Calculated properties

silver indium germanide (Ag3In2Ge) in P6/mmm, no. 191 | LDA | density of states within about 0.2 eV of the Fermi energy: 0.429 states/eV per atom
W-Nb-Ru-Cu compound WNbRuCu in P2/m, no. 10 | WC | density of states within about 0.2 eV of the Fermi energy: 0.694 states/eV per atom | mean Fermi velocity ⟨vF⟩: 4.576 10⁵ m/s | direction-averaged Drude plasma frequency: 5.794 eV | directionally averaged resistivity–mean free path product: 8.424 10⁻¹⁶ Ω m²
Li-Pd-Sn compound LiPd2Sn in Fm-3m, no. 225 | LAK | density of states within about 0.2 eV of the Fermi energy: 0.397 states/eV per atom | mean Fermi velocity ⟨vF⟩: 8.948 10⁵ m/s
Mn-Pt-Ni compound MnPtNi4 in Cmmm, no. 65, uniaxially strained by -1.5% along [100] | PBEsol | density of states within about 0.2 eV of the Fermi energy: 1.032 states/eV per atom | spin polarization near the Fermi level: -31.72 % | max. atomic spin moment ms: 3.251 μB | E(ε) − E(0): 1.504 meV per atom | uniaxial stress (tension positive): -2.708 GPa
vanadium molybdenum niobium sulfide (VMoNbS6) in Cm, no. 8, under biaxial strain of +1% in the (001) plane | r2SCAN | density of states within about 0.2 eV of the Fermi energy: 0.393 states/eV per atom
L12 NbRh3 | HISS | density of states within about 0.2 eV of the Fermi energy: 0.318 states/eV per atom | mean Fermi velocity ⟨vF⟩: 7.386 10⁵ m/s
Ca-Cd-Al compound CaCdAl4 in F-43m, no. 216 | mBEEF | density of states within about 0.2 eV of the Fermi energy: 0.455 states/eV per atom
barium zinc silicide (Ba2ZnSi) in R3m, no. 160 | r2SCAN | density of states within about 0.2 eV of the Fermi energy: 0.639 states/eV per atom | mean Fermi velocity ⟨vF⟩: 2.497 10⁵ m/s | direction-averaged Drude plasma frequency: 1.905 eV | ħω_p,ab: 1.923 eV | c-axis Drude plasma frequency: 1.869 eV | directionally averaged resistivity–mean free path product: 40.77 10⁻¹⁶ Ω m²